Formula, Space group, Case, Method, Remark, Result
MgCdHg2S4, #121, "Tl dopant on a Cd site (Tl_Cd), 1 in 8", PBEsol+D3, "doubtful: the moment doesn't fit the electron count, so bands are partly filled on this k-mesh", calculated largest energy gap near the Fermi level 0.618 eV; calculated highest occupied to lowest unoccupied eigenvalue gap 0.000 eV
Fr2NiF6, #225, "neutral interstitial H atom (H_i), 36-atom cell", HSE06, -, calculated largest energy gap near the Fermi level 2.421 eV; calculated highest occupied to lowest unoccupied eigenvalue gap 2.421 eV; total magnetic moment per cell 1 Bohr magnetons; largest single-site spin moment (m_max) 0.374 Bohr magnetons